Calculated properties

With PBEsol, we obtain for AcLaTl2Se3S (Pm, monoclinic) a bulk modulus of 38 GPa.

With HSE06, we obtain for MnCo2Pb (Fm-3m, cubic) (remark: doubtful) a bulk modulus of 64 GPa.

Calculations on Ti4Ir3RhSb4 (P-43m, cubic) with r²SCAN yield a bulk modulus of 168 GPa.

With PBEsol, we obtain for LuZnAsO (R-3m, rhombohedral) a bulk modulus of 103 GPa.

With PBEsol, we obtain for ordered Ag2GeTe2.5S0.5 (Cm, monoclinic) a bulk modulus of 49 GPa.

Calculations on Mg6Ti2NbPb3 (C2/m, monoclinic) with SevenNet-0 (machine-learned potential) yield a bulk modulus of 59 GPa.

Calculations on ordered CdS0.25Se0.5Te0.25 (Amm2, orthorhombic) with PET-OMat-S+D3(BJ) (machine-learned potential) yield a bulk modulus of 48 GPa.

With PET-OMat-S (machine-learned potential), we obtain for SrPH (R3m) a bulk modulus of 35 GPa.

Calculations on Pt7Pd (Fm-3m, cubic) with PET-OMat-S (machine-learned potential) yield a bulk modulus of 238 GPa.

With SevenNet-0 (machine-learned potential), we obtain for ScCuAg2 (P4mm, tetragonal) a bulk modulus of 88 GPa.

With HSE06, we obtain for Ca2CdSO6 (R-3, rhombohedral) a bulk modulus of 146 GPa.

Calculations on MgMnSn (P4/nmm, tetragonal) with PET-OMat-S (machine-learned potential) yield a bulk modulus of 38 GPa.

With PET-OMat-S (machine-learned potential), we obtain for SrLa2InN (P4/mmm, tetragonal) a bulk modulus of 53 GPa.

With LDA, we obtain for CsGaPH (P3m1, trigonal) a bulk modulus of 43 GPa.

With PBEsol, we obtain for CaMg2Se3 (P-3m1, trigonal) a bulk modulus of 61 GPa.

Calculations on Ta3Ni (P4/mmm, tetragonal) with HSE06 yield a bulk modulus of 210 GPa.

With PET-MAD-S 1.6 (machine-learned potential), we obtain for Ga4AlP2Bi2Sb (Cm) a bulk modulus of 55 GPa.

With PBEsol, we obtain for CuInSn (P2/m, monoclinic) a bulk modulus of 63 GPa.

Calculations on ordered Hf0.75Zr0.25N (P4/mmm, tetragonal) with MACE-MPA-0 (machine-learned potential) yield a bulk modulus of 274 GPa.

With PBEsol, we obtain for Ca2MgNP (P4/mmm, tetragonal) a bulk modulus of 76 GPa.

Calculations on BaZn2PtAu (I4mm) with MACE-MPA-0 (machine-learned potential) yield a bulk modulus of 65 GPa.

Calculations on SrZrO2Se (P4mm, tetragonal) with PBEsol yield a bulk modulus of 92 GPa.

With HSE06, we obtain for LaAu4Pd (F-43m) a bulk modulus of 120 GPa.

Calculations on Sb3ScSe2S2Te2 (Cm, monoclinic) with PET-OMat-S+D3(BJ) (machine-learned potential) yield a bulk modulus of 39 GPa.